Computed values

GaAlO3 [#148], compare: mixture / BEEF-vdW / formation energy in BEEF-vdW: -2.393 eV per atom / spread of the formation energy over BEEF-vdW's ensemble: 0.278 eV per atom / spread of the energy above the mixture of its competing phases: 11 meV per atom / share of the ensemble in which it lies below the mixture of its competing phases: 1 %
MnPO3F [P63mc], gap: HSE06, wavelength: 589, thickness: 500 / r2SCAN+rVV10 / calculated Kane energy of the transition across the least direct gap: 0.02 eV
CaGeOsO5 [#15] / DFT (r2SCAN) / net magnetic moment: 0.00 μB per atom
YScS2 [#166] / DFT (r2SCAN) / volume: 19.4 Å³ per atom
PbZrF6 (lead hexafluorozirconate) [#67] / hybrid DFT (HSE06) / calculated least direct gap: 6.57 eV
Cr2OS2 [P4/mmm] / DFT (PBE) / volume: 21.8 Å³ per atom
Tl2HgTe4 [#122] / r2SCAN+rVV10 / density: 6.89 g/cm³ / energy above competing phases: 130 meV/atom / cohesive energy: 2.29 eV/atom
Rb3TaTe5 [#176] / r2SCAN+rVV10 / net magnetic moment: 0.00 μB per atom